First-principles data

* IrK2Br6 in No. 12: r²SCAN+rVV10 density of electronic states g(E) within roughly 0.2 eV on either side of the Fermi level 0.554 states/eV per atom, spin polarization P close to the Fermi level -86.80 %, highest spin magnetic moment among all atomic sites 0.557 μB
* ZnPd6La2 in No. 164, (10-10)-oriented surface, t_film = 9.9 Å: rev-vdW-DF2 density of electronic states g(E) within roughly 0.2 eV on either side of the Fermi level 0.374 states/eV per atom
* PdSc2Si2 in No. 127, (100)-oriented surface, t_film = 12.6 Å: TM density of electronic states g(E) within roughly 0.2 eV on either side of the Fermi level 0.635 states/eV per atom
* YbIn3, (111) film, about 8 Å thick, with Sn for the outermost In: DFT (PBEsol) (remark: doubtful) density of electronic states g(E) within roughly 0.2 eV on either side of the Fermi level 0.219 states/eV per atom
* Mg4RhAu2Ag in R-3m: DFT (LDA) density of electronic states g(E) within roughly 0.2 eV on either side of the Fermi level 0.330 states/eV per atom
* CaMgPt2Al in I-4m2, (100) surface, 6.1 Å film: hybrid DFT (HSE06) (remark: doubtful) density of electronic states g(E) within roughly 0.2 eV on either side of the Fermi level 0.244 states/eV per atom
* Al2Ti6C in No. 225, (111)-oriented surface, t_film = 9.4 Å: DFT (r2SCAN) density of electronic states g(E) within roughly 0.2 eV on either side of the Fermi level 0.775 states/eV per atom, spin polarization P close to the Fermi level -21.99 %, highest spin magnetic moment among all atomic sites 0.805 μB
* Al2MoTi3 in No. 164: DFT (PBEsol) density of electronic states g(E) within roughly 0.2 eV on either side of the Fermi level 0.448 states/eV per atom, shear modulus (VRH average) 70.07 GPa, Young's modulus (Voigt–Reuss–Hill average) 181.3 GPa, elastic constant C11 257.4 GPa, elastic constant C12 113.8 GPa, elastic constant C13 75.73 GPa
* Ba2IrO3 in Immm, (001) surface, 13.3 Å film: DFT (PBEsol) density of electronic states g(E) within roughly 0.2 eV on either side of the Fermi level 0.270 states/eV per atom
* AmP in Fm-3m, (110) surface, 11.9 Å film: DFT (PBEsol) (remark: doubtful) density of electronic states g(E) within roughly 0.2 eV on either side of the Fermi level 1.420 states/eV per atom
* PtTi in No. 62, (100)-oriented surface, t_film = 10.1 Å: DFT (r2SCAN) density of electronic states g(E) within roughly 0.2 eV on either side of the Fermi level 0.899 states/eV per atom
* InCaN in No. 129, (110)-oriented surface, t_film = 10.2 Å: optB88-vdW (remark: doubtful) density of electronic states g(E) within roughly 0.2 eV on either side of the Fermi level 0.169 states/eV per atom